First-principles data

According to rVV10, CoNiF2Br2 (Pm) has a magnetic moment of 0.83 Bohr magnetons per atom.